Computed values

crystal; space group; system; method; remark; result; experimental value
MoCu3RuNi3; Pmm2; -; r²SCAN; -; computed band gap 0.00 eV; -
3C-SiC; F-43m; -1% biaxial strain in the (111) plane; AM05; -; "hole mass (harmonic mean over directions) 0.510 m_e; energy relative to the unstrained cell 4.084 meV/atom; mean in-plane stress, positive in tension -6.187 GPa"; unstrained SiC (3C, F-43m): hole mass = 0.45 m_e
Au3CuSn3; R-3; -; r²SCAN; -; formation energy -0.01 eV per atom; -
Fe4 Pt1 Zr5; P4/mmm, #123; spins alternating (110) planes; GGA-PBEsol; -; "density of states within about 0.4 eV of the Fermi level 0.756 states/eV per atom; largest spin moment on one atom 0.000 μB; energy relative to the ferromagnetic start -4.52 meV per Fe atom"; -
Hg5 Se4 Te1; P3m1, #156; -0.5% uniaxial strain along [0001]; BEEF-vdW; -; volume 33.2 Å³ per atom; -
Hf1 Mn1 Pd1; I4mm, #107; -; RPA@PBEsol; "not the ground state; doubtful: it includes the strain energy of another functional's geometry"; formation energy -0.41 eV per atom; -
Au2 Pb1 Sn3; Pn-3m, #224; -; LDA; doubtful; density of states within about 0.4 eV of the Fermi level 0.583 states/eV per atom; -
Co4 Ge4 Ni1 Ru1; P4/mmm, #123; -; PET-OMat-S (machine-learned potential); -; "elastic constant C44 12.99 GPa; Poisson's ratio (Hill average) 0.419; longitudinal speed of sound in a polycrystal 4.685 km/s; transverse speed of sound in a polycrystal 1.753 km/s; elastic Debye temperature 255.7 K"; -
Ag1 In5 Ni3; I-4m2, #119; -; PET-OMat-S (machine-learned potential); -; formation energy -0.05 eV per atom; -
Ca4Ir2Co2AlGa; C2; -; r²SCAN; -; "density of states within about 0.2 eV of the Fermi level 0.481 states/eV per atom; spin polarisation near the Fermi level 2.23 %; largest spin moment on one atom 1.407 μB"; -
C2H6O6; P2_1/c, #14; at 1.5 GPa; DD-RSH-CAM; -; computed smallest direct gap 8.562 eV; -
Au8 Ga1 Zn2; C2/m, #12; -; HISS; -; density of states within about 0.4 eV of the Fermi level 0.228 states/eV per atom; -
Nb3 S7 Te1 W1; Pm, #6; -; HSE; -; density of states within about 0.4 eV of the Fermi level 0.377 states/eV per atom; -
C5 Mo1 Nb1 Si3; R3m, #160; -; SevenNet-l3i5 (machine-learned potential); -; "elastic constant C44 36.94 GPa; Poisson's ratio (Hill average) 0.347; longitudinal speed of sound in a polycrystal 7.826 km/s; transverse speed of sound in a polycrystal 3.788 km/s; elastic Debye temperature 558.8 K"; -
Ba4 Br10 Sn1; I4/m, #87; -; GGA-PBEsol; -; mean electron effective mass 1.24 electron masses; -
Fe3 Ni4 Pt1; Pmmm, #47; -; EAM (force field); -; bulk modulus 164 GPa; -
C13H12Cl2N2OZn; P-1, #2; at 2 GPa; PBEsol+D3(BJ); -; mean electron effective mass 4.91 electron masses; -
Np1 Si3; P4/mmm, #123; +2.4% biaxial strain in the (001) plane; r²SCAN; -; net magnetic moment 0.00 μB per atom; -
Hf4 Rh1 Zr1; P4/mmm, #123; +0.5% uniaxial strain along [001]; PET-OMAD-S (machine-learned potential); -; volume 20.1 Å³ per atom; -
GaInPAs; Pmm2; at 2 GPa; TASK; -; computed band gap 1.51 eV; -
Al1 Ru7; Fm-3m, #225; -; PET-OMat-S (machine-learned potential); -; volume 13.9 Å³ per atom; -
Cu1 Ni1; Pmma, #51; -; TM; doubtful; mean Fermi velocity 2.156 10⁵ m/s; -
PI5; P4/nmm; at 8 GPa; r²SCAN+D3(BJ); -; "lattice constant a 7.906 Å; lattice constant c 5.914 Å; density 5.979 g/cm³; mean distance to the nearest neighbour 2.508 Å; shortest distance from I to its first shell of neighbours 2.390 Å; longest distance from I to its first shell of neighbours 2.568 Å"; -
Au1 I4 O12 Rb1; C2, #5; -; MACE-MPA-0 (machine-learned potential); -; formation energy -0.67 eV per atom; -